Calculated properties

Mo substituting for Si at the (131) twin boundary in C54 TiSi2, one solute atom per 0.73 nm², with a the shortest axis and c the longest by DFT-r2SCAN (remark: not checked against measurements; the solute relaxes over 1 Å off that site) → segregation energy at the most stable site, relative to a substitutional site in bulk TiSi2 (negative = favorable segregation) -1.08 eV